The reaction HCl(g) → Cl* + H* (dissociative adsorption) at two atoms of one trimer (bare As and bare As) on clean InAs(111)B-2×2 (1.92 nm² cell) was studied in transition-state theory on RPBE//r²SCAN+rVV10 (remark: r2SCAN+rVV10 missed its lab check on barriers; a lower path may exist), where its common logarithm of the barrier-crossing frequency per free site, in s⁻¹, from the gas at 1 Torr and 400 °C equals -5.7, its common logarithm of the barrier-crossing frequency per free site, in s⁻¹, from the gas at 1 Torr and 550 °C equals -4.1 and its common logarithm of the barrier-crossing frequency per free site, in s⁻¹, from the gas at 1 Torr and 700 °C equals -2.9.
Within transition-state theory on HSE06-D3(BJ)//r²SCAN+rVV10, the ligand transfer F* + AlH(CH3)2 → H* + AlF(CH3)2, which hands H to a top Si atom (originally bonded to 3 O and 1 F) on α-cristobalite SiO₂(101) at a surface fluorine density of 4.9 nm⁻² (lateral cell area of 1.63 nm²) (remark: r2SCAN+rVV10 missed its lab check on barriers; a higher saddle may lie on the way) is found to have a log10 of the gas-surface reaction rate per open site in s⁻¹ at 1 Torr and 150 °C, gas phase as the initial state of 4.2, a log10 of the gas-surface reaction rate per open site in s⁻¹ at 1 Torr and 250 °C, gas phase as the initial state of 3.6, a log10 of the gas-surface reaction rate per open site in s⁻¹ at 1 Torr and 350 °C, gas phase as the initial state of 3.2, a lg(k/s⁻¹) at 150 °C, reactant already adsorbed of 9.9, a lg(k/s⁻¹) at 250 °C, reactant already adsorbed of 10.4 and a lg(k/s⁻¹) at 350 °C, reactant already adsorbed of 10.6.
The reaction SiH3CH3(g) + H* → SiH2CH3* + H2(g) (exchange with a surface group; the two bonds swap partners) at a surface Ge atom on Ge(001)-2x1:H (2.56 nm² slab cell) was studied in transition-state theory on RPBE//r²SCAN+rVV10 (remark: not checked against measurements), where its common logarithm of the barrier-crossing frequency per free site, in s⁻¹, from the gas at 1 Torr and 300 °C equals -19.5, its common logarithm of the barrier-crossing frequency per free site, in s⁻¹, from the gas at 1 Torr and 400 °C equals -16.1 and its common logarithm of the barrier-crossing frequency per free site, in s⁻¹, from the gas at 1 Torr and 500 °C equals -13.7.
Within transition-state theory on RPBE//r²SCAN+rVV10, the etch step (*C)CH3 + H(g) → *C• + CH4(g) (H• breaking the last C-C back bond; once the site has reacted with 2 H2) on diamond(100)-2×1 with two H per surface dimer, one on each atom (lateral cell area of 1.01 nm²) (remark: r2SCAN+rVV10 missed its lab check on barriers; semilocal DFT tends to lower or remove radicals' barriers) is found to have a log10 of the gas-surface reaction rate per open site in s⁻¹ at 1 Torr and 25 °C, gas phase as the initial state of -1.2, a log10 of the gas-surface reaction rate per open site in s⁻¹ at 1 Torr and 250 °C, gas phase as the initial state of 1.7 and a log10 of the gas-surface reaction rate per open site in s⁻¹ at 1 Torr and 600 °C, gas phase as the initial state of 3.3.
Within transition-state theory on rev-vdW-DF2//r²SCAN+rVV10, the reaction O-H* + GaMe2Cl → O-GaMeCl* + CH4 (first ligand exchange) on hydroxylated β-Ga₂O₃(010) with 5.8 terminal and 5.8 bridging OH/nm² (1.37 nm² slab cell) (remark: r2SCAN+rVV10 missed its lab check on barriers; a lower path may exist) is found to have a common logarithm of the barrier-crossing frequency per free site, in s⁻¹, from the gas at 1 Torr and 200 °C of 0.2, a common logarithm of the barrier-crossing frequency per free site, in s⁻¹, from the gas at 1 Torr and 300 °C of 0.0, a common logarithm of the barrier-crossing frequency per free site, in s⁻¹, from the gas at 1 Torr and 400 °C of -0.1, a common logarithm of the rate constant in s⁻¹ for the adsorbed reactant to cross the barrier at 100 °C of -3.0, a common logarithm of the rate constant in s⁻¹ for the adsorbed reactant to cross the barrier at 200 °C of 0.3 and a common logarithm of the rate constant in s⁻¹ for the adsorbed reactant to cross the barrier at 300 °C of 2.4.
The ligand transfer F* + SOCl2 → Cl* + SOFCl, which hands Cl to a top Ga atom (originally bonded to 5 F) on GaF3(01-12) at its fivefold site (2.01 nm² cell) was studied in transition-state theory on HSE06-D3(BJ)//r²SCAN+rVV10 (remark: r2SCAN+rVV10 missed its lab check on barriers; the barrier may be largely the molecule's release from another site), where its log10 of the gas-surface reaction rate per open site in s⁻¹ at 1 Torr and 250 °C, gas phase as the initial state equals 1.3, its log10 of the gas-surface reaction rate per open site in s⁻¹ at 1 Torr and 350 °C, gas phase as the initial state equals 1.1, its lg(k/s⁻¹) at 150 °C, reactant already adsorbed equals -0.4, its lg(k/s⁻¹) at 250 °C, reactant already adsorbed equals 2.0 and its lg(k/s⁻¹) at 350 °C, reactant already adsorbed equals 3.7.
Within transition-state theory on rev-vdW-DF2//r²SCAN+rVV10, the etch step CH3Cl(g) → CH3 (on 1 Au) + Cl (on 3 Au) (CH3Cl breaking its C-Cl bond) on clean Au(111) slab (lateral cell area of 1.16 nm²) (remark: not checked against measurements) is found to have a log10 of the gas-surface reaction rate per open site in s⁻¹ at 1 Torr and 25 °C, gas phase as the initial state of -18.4, a log10 of the gas-surface reaction rate per open site in s⁻¹ at 1 Torr and 250 °C, gas phase as the initial state of -9.3, a log10 of the gas-surface reaction rate per open site in s⁻¹ at 1 Torr and 600 °C, gas phase as the initial state of -4.2, a lg(k/s⁻¹) at 25 °C, reactant already adsorbed of -13.1, a lg(k/s⁻¹) at 250 °C, reactant already adsorbed of -2.3 and a lg(k/s⁻¹) at 600 °C, reactant already adsorbed of 3.5.
The reaction N-Si(SiCl3)Cl2* + N2H4 → N-Si(SiCl3)Cl(NHNH2)* + HCl (co-reactant's ligand exchange; following N-H* + Si2Cl6 → N-Si(SiCl3)Cl2* + HCl; the grafted Si is bonded to one NH of the surface; SiCl3 = trichlorosilyl) on β-Si₃N₄(0001) surface with 6.0 NH₂/nm² and 6.0 NH/nm² (1.50 nm² slab cell) was studied in transition-state theory on r²SCAN+rVV10 (remark: this method missed its lab check on barriers; a higher saddle may lie on the way; the products lie above the transition state), where its common logarithm of the barrier-crossing frequency per free site, in s⁻¹, from the gas at 1 Torr and 100 °C equals -0.7, its common logarithm of the barrier-crossing frequency per free site, in s⁻¹, from the gas at 1 Torr and 200 °C equals -0.2, its common logarithm of the barrier-crossing frequency per free site, in s⁻¹, from the gas at 1 Torr and 300 °C equals 0.2, its common logarithm of the barrier-crossing frequency per free site, in s⁻¹, from the gas at 1 Torr and 400 °C equals 0.5, its common logarithm of the rate constant in s⁻¹ for the adsorbed reactant to cross the barrier at 100 °C equals 2.0 and its common logarithm of the rate constant in s⁻¹ for the adsorbed reactant to cross the barrier at 200 °C equals 4.6.
The reaction PH3(g) → PH2* + H* (dissociative adsorption; PH2 goes to the Ga atom and H to the Bi atom) at two bonded surface atoms (bare Ga and bare Bi) on clean GaAs (110) facet (1.35 nm² slab cell) was studied in transition-state theory on rev-vdW-DF2//r²SCAN+rVV10 (remark: r2SCAN+rVV10 missed its lab check on barriers; a higher saddle may lie on the way), where its common logarithm of the barrier-crossing frequency per free site, in s⁻¹, from the gas at 1 Torr and 400 °C equals -3.4, its common logarithm of the barrier-crossing frequency per free site, in s⁻¹, from the gas at 1 Torr and 550 °C equals -2.2, its common logarithm of the barrier-crossing frequency per free site, in s⁻¹, from the gas at 1 Torr and 700 °C equals -1.3, its common logarithm of the rate constant in s⁻¹ for the adsorbed reactant to cross the barrier at 400 °C equals 2.9, its common logarithm of the rate constant in s⁻¹ for the adsorbed reactant to cross the barrier at 550 °C equals 4.8 and its common logarithm of the rate constant in s⁻¹ for the adsorbed reactant to cross the barrier at 700 °C equals 6.1.
The etch step (*Ge)2(*SiH)Ge• + CH2F2(g) → (*Ge)2(*SiH)GeF + CH2F(g) (the dangling bond taking F from CH2F2) on dimerized Si₀.₅Ge₀.₅(100)-(2×1) with all dimer atoms singly capped by hydrogen (periodic slab with a lateral area of 1.22 nm²) was studied in transition-state theory on r²SCAN+rVV10 (remark: this method missed its lab check on barriers; one random arrangement of the alloy; semilocal DFT tends to lower or remove radicals' barriers), where its log10 of the elementary-step rate per free surface site in s⁻¹ from the gas at p = 1 Torr and T = 25 °C equals -13.5, its log10 of the elementary-step rate per free surface site in s⁻¹ from the gas at p = 1 Torr and T = 250 °C equals -6.3, its log10 of the elementary-step rate per free surface site in s⁻¹ from the gas at p = 1 Torr and T = 600 °C equals -2.1, its log10 of the rate constant in s⁻¹ for passage from the adsorbed state through the TS at 25 °C equals -6.5 and its log10 of the rate constant in s⁻¹ for passage from the adsorbed state through the TS at 250 °C equals 1.9.
Within transition-state theory on r²SCAN+rVV10, the etch step H2O2(g) → H2O (near the surface, with no covalent bond to it) + O (on the site's neighbour Si and a further Si), with the surface's Si-Si parted (the first reaction of H2O2 near the C-Si back bond of (*Si)2(*SiH)CH; C in place of the reacting Si atom) on H-terminated Si(100)-(2×1) (one H per dimer atom) (periodic slab with a lateral area of 1.18 nm²) (remark: this method missed its lab check on barriers; another bond may react more easily) is found to have a log10 of the elementary-step rate per free surface site in s⁻¹ from the gas at p = 1 Torr and T = 25 °C of -0.1, a log10 of the elementary-step rate per free surface site in s⁻¹ from the gas at p = 1 Torr and T = 250 °C of 1.0, a log10 of the elementary-step rate per free surface site in s⁻¹ from the gas at p = 1 Torr and T = 600 °C of 1.8, a log10 of the rate constant in s⁻¹ for passage from the adsorbed state through the TS at 25 °C of 3.8, a log10 of the rate constant in s⁻¹ for passage from the adsorbed state through the TS at 250 °C of 7.3 and a log10 of the rate constant in s⁻¹ for passage from the adsorbed state through the TS at 600 °C of 9.2.
The etch step CH2F2(g) → CH2F (on 1 La and 1 O) + F (on 3 La), with the surface's La-O formed (CH2F2 breaking its C-F bond) on bare hexagonal La₂O₃(0001) (periodic slab with a lateral area of 1.20 nm²) was studied in transition-state theory on HSE06-D3(BJ)//r²SCAN+rVV10 (remark: not checked against measurements; a lower path may exist), where its log10 of the elementary-step rate per free surface site in s⁻¹ from the gas at p = 1 Torr and T = 25 °C equals -30.4, its log10 of the elementary-step rate per free surface site in s⁻¹ from the gas at p = 1 Torr and T = 250 °C equals -16.4, its log10 of the elementary-step rate per free surface site in s⁻¹ from the gas at p = 1 Torr and T = 600 °C equals -8.7, its log10 of the rate constant in s⁻¹ for passage from the adsorbed state through the TS at 25 °C equals -24.9, its log10 of the rate constant in s⁻¹ for passage from the adsorbed state through the TS at 250 °C equals -8.7 and its log10 of the rate constant in s⁻¹ for passage from the adsorbed state through the TS at 600 °C equals 0.0.
Within transition-state theory on rev-vdW-DF2//r²SCAN+rVV10, the etch step CH3Cl(g) → CH3 (on 1 Ti) + Cl (on 1 Ti) (CH3Cl breaking its C-Cl bond) on clean TiN(100) (lateral cell area of 1.16 nm²) (remark: not checked against measurements; its electronic state is in doubt) is found to have a log10 of the gas-surface reaction rate per open site in s⁻¹ at 1 Torr and 25 °C, gas phase as the initial state of 3.4, a log10 of the gas-surface reaction rate per open site in s⁻¹ at 1 Torr and 250 °C, gas phase as the initial state of 3.3, a log10 of the gas-surface reaction rate per open site in s⁻¹ at 1 Torr and 600 °C, gas phase as the initial state of 3.4, a lg(k/s⁻¹) at 25 °C, reactant already adsorbed of 7.0, a lg(k/s⁻¹) at 250 °C, reactant already adsorbed of 9.7 and a lg(k/s⁻¹) at 600 °C, reactant already adsorbed of 11.2.
The reaction AlCH3(g) + H* → AlH(CH3)* (insertion in a surface bond) at a surface Si atom on 4H-SiC(112̄0) with hydrogen surface termination (periodic cell with a 1.07 nm² cross section) was studied in transition-state theory on HSE06-D3(BJ)//r²SCAN+rVV10 with a CCSD(T) cluster correction (remark: not checked against measurements), where its common logarithm of the reaction rate in s⁻¹ per open site under 1 Torr of reactant gas at 1100 °C equals 0.0, its common logarithm of the reaction rate in s⁻¹ per open site under 1 Torr of reactant gas at 1350 °C equals 0.5, its common logarithm of the reaction rate in s⁻¹ per open site under 1 Torr of reactant gas at 1600 °C equals 0.9, its lg(k/s⁻¹) for passage over the barrier from the adsorbed state at 1100 °C equals 7.2, its lg(k/s⁻¹) for passage over the barrier from the adsorbed state at 1350 °C equals 7.9 and its lg(k/s⁻¹) for passage over the barrier from the adsorbed state at 1600 °C equals 8.5.
Within transition-state theory on rev-vdW-DF2//r²SCAN+rVV10, the reaction GeH4(g) + H* → GeH3* + H2(g) (exchange with a surface group; the molecule's H atom bonds to the surface group's H atom, and the rest of the molecule stays on the surface) at a surface Ga atom on H-covered GaN(0001) (H on three top atoms in four, 1.05 nm² cell) (remark: not checked against measurements) is found to have a common logarithm of the barrier-crossing frequency per free site, in s⁻¹, from the gas at 1 Torr and 700 °C of 1.0, a common logarithm of the barrier-crossing frequency per free site, in s⁻¹, from the gas at 1 Torr and 900 °C of 1.4, a common logarithm of the barrier-crossing frequency per free site, in s⁻¹, from the gas at 1 Torr and 1100 °C of 1.8, a common logarithm of the rate constant in s⁻¹ for the adsorbed reactant to cross the barrier at 700 °C of 7.1, a common logarithm of the rate constant in s⁻¹ for the adsorbed reactant to cross the barrier at 900 °C of 7.9 and a common logarithm of the rate constant in s⁻¹ for the adsorbed reactant to cross the barrier at 1100 °C of 8.5.
The reaction H2(g) + CH3* → H* + CH4(g) (exchange with a surface group; the molecule's H atom bonds to the surface group's C atom, and the rest of the molecule stays on the surface) at a surface In atom on otherwise clean InSb(110) surface (adjacent Sb-H group, surface supercell of 1.80 nm²) was studied in transition-state theory on rev-vdW-DF2//r²SCAN+rVV10 (remark: not checked against measurements), where its common logarithm of the barrier-crossing frequency per free site, in s⁻¹, from the gas at 1 Torr and 300 °C equals -7.9, its common logarithm of the barrier-crossing frequency per free site, in s⁻¹, from the gas at 1 Torr and 400 °C equals -6.3 and its common logarithm of the barrier-crossing frequency per free site, in s⁻¹, from the gas at 1 Torr and 500 °C equals -5.1.
The ligand transfer F* + HI → I* + HF, which hands I to the added Zr atom (originally bonded to 6 F) on β-ZrF₄(100) carrying one extra ZrF₄ formula unit (lateral cell area of 1.54 nm²) was studied in transition-state theory on RPBE//r²SCAN+rVV10 (remark: r2SCAN+rVV10 missed its lab check on barriers; the products lie above the transition state), where its log10 of the gas-surface reaction rate per open site in s⁻¹ at 1 Torr and 150 °C, gas phase as the initial state equals -4.6, its log10 of the gas-surface reaction rate per open site in s⁻¹ at 1 Torr and 250 °C, gas phase as the initial state equals -3.3 and its log10 of the gas-surface reaction rate per open site in s⁻¹ at 1 Torr and 350 °C, gas phase as the initial state equals -2.4.
Within transition-state theory on RPBE//r²SCAN+rVV10, the reaction W(CO)6 → W(CO)5* + CO* (dissociative adsorption) on bare Ag(111) (1.15 nm² cell) (remark: r2SCAN+rVV10 missed its lab check on barriers) is found to have a common logarithm of the barrier-crossing frequency per free site, in s⁻¹, from the gas at 1 Torr and 100 °C of -31.2, a common logarithm of the barrier-crossing frequency per free site, in s⁻¹, from the gas at 1 Torr and 200 °C of -24.5, a common logarithm of the barrier-crossing frequency per free site, in s⁻¹, from the gas at 1 Torr and 300 °C of -20.1 and a common logarithm of the barrier-crossing frequency per free site, in s⁻¹, from the gas at 1 Torr and 400 °C of -17.0.
Within transition-state theory on r²SCAN+rVV10, the etch step CHF3(g) → CHF2 (on 2 Zr) + F (on 1 Zr) (CHF3 breaking its C-F bond) on clean ZrN(100) (lateral cell area of 1.36 nm²) (remark: not checked against measurements; its electronic state is in doubt) is found to have a log10 of the gas-surface reaction rate per open site in s⁻¹ at 1 Torr and 25 °C, gas phase as the initial state of -0.3, a log10 of the gas-surface reaction rate per open site in s⁻¹ at 1 Torr and 250 °C, gas phase as the initial state of 1.0, a log10 of the gas-surface reaction rate per open site in s⁻¹ at 1 Torr and 600 °C, gas phase as the initial state of 1.9, a lg(k/s⁻¹) at 25 °C, reactant already adsorbed of 3.1, a lg(k/s⁻¹) at 250 °C, reactant already adsorbed of 7.4 and a lg(k/s⁻¹) at 600 °C, reactant already adsorbed of 9.9.
The etch step CCl4(g) → CCl3 (near the surface, with no covalent bond to it) + Cl (on 1 In) (CCl4 breaking its C-Cl bond) on clean InP(110) (lateral cell area of 1.47 nm²) was studied in transition-state theory on r²SCAN+rVV10 (remark: not checked against measurements), where its log10 of the gas-surface reaction rate per open site in s⁻¹ at 1 Torr and 25 °C, gas phase as the initial state equals 0.7, its log10 of the gas-surface reaction rate per open site in s⁻¹ at 1 Torr and 250 °C, gas phase as the initial state equals 1.5, its log10 of the gas-surface reaction rate per open site in s⁻¹ at 1 Torr and 600 °C, gas phase as the initial state equals 2.1, its lg(k/s⁻¹) at 25 °C, reactant already adsorbed equals 4.2, its lg(k/s⁻¹) at 250 °C, reactant already adsorbed equals 8.1 and its lg(k/s⁻¹) at 600 °C, reactant already adsorbed equals 10.1.
The ligand transfer F* + SiHCl(CH3)2 → Cl* + SiHF(CH3)2, which hands Cl to a top Ca atom (originally bonded to 7 F) on CaF₂ (111) (lateral cell area of 1.52 nm²) was studied in transition-state theory on RPBE//r²SCAN+rVV10 (remark: r2SCAN+rVV10 missed its lab check on barriers; a barrierless path may exist; a lower path may exist), where its log10 of the gas-surface reaction rate per open site in s⁻¹ at 1 Torr and 150 °C, gas phase as the initial state equals -14.1, its log10 of the gas-surface reaction rate per open site in s⁻¹ at 1 Torr and 250 °C, gas phase as the initial state equals -11.3 and its log10 of the gas-surface reaction rate per open site in s⁻¹ at 1 Torr and 350 °C, gas phase as the initial state equals -9.4.
The reaction GeH4(g) + Cl* → GeH3* + HCl(g) (exchange with a surface group; the two bonds swap partners) at a surface Sn atom next to Ge on Ge(001)-2x1:Cl (2.56 nm² slab cell) was studied in transition-state theory on HSE06-D3(BJ)//r²SCAN+rVV10 (remark: not checked against measurements), where its common logarithm of the barrier-crossing frequency per free site, in s⁻¹, from the gas at 1 Torr and 300 °C equals -8.2, its common logarithm of the barrier-crossing frequency per free site, in s⁻¹, from the gas at 1 Torr and 400 °C equals -6.5, its common logarithm of the barrier-crossing frequency per free site, in s⁻¹, from the gas at 1 Torr and 500 °C equals -5.2, its common logarithm of the rate constant in s⁻¹ for the adsorbed reactant to cross the barrier at 300 °C equals -0.1 and its common logarithm of the rate constant in s⁻¹ for the adsorbed reactant to cross the barrier at 400 °C equals 1.8.
Within transition-state theory on HSE06-D3(BJ)//r²SCAN+rVV10, the etch step COF2(g) → COF (on 1 Al and 1 O) + F (on 1 Al), with the surface's Al-Al, Al-O and Al-O parted (COF2 breaking its C-F bond) on bare α-Al2O3(0001) (1.37 nm² cell) (remark: not checked against measurements; a higher saddle may lie on the way; a lower path may exist) is found to have a log10 of the elementary-step rate per free surface site in s⁻¹ from the gas at p = 1 Torr and T = 250 °C of 3.0, a log10 of the elementary-step rate per free surface site in s⁻¹ from the gas at p = 1 Torr and T = 600 °C of 2.4, a log10 of the rate constant in s⁻¹ for passage from the adsorbed state through the TS at 25 °C of 2.3, a log10 of the rate constant in s⁻¹ for passage from the adsorbed state through the TS at 250 °C of 6.5 and a log10 of the rate constant in s⁻¹ for passage from the adsorbed state through the TS at 600 °C of 8.9.
Within transition-state theory on RPBE//r²SCAN+rVV10, the etch step CH3F(g) → CH3 (on 3 W) + F (on 1 W) (CH3F breaking its C-F bond) on clean W(110) slab (lateral cell area of 1.13 nm²) (remark: not checked against measurements; its electronic state is in doubt) is found to have a log10 of the gas-surface reaction rate per open site in s⁻¹ at 1 Torr and 25 °C, gas phase as the initial state of -10.7, a log10 of the gas-surface reaction rate per open site in s⁻¹ at 1 Torr and 250 °C, gas phase as the initial state of -4.5 and a log10 of the gas-surface reaction rate per open site in s⁻¹ at 1 Torr and 600 °C, gas phase as the initial state of -0.9.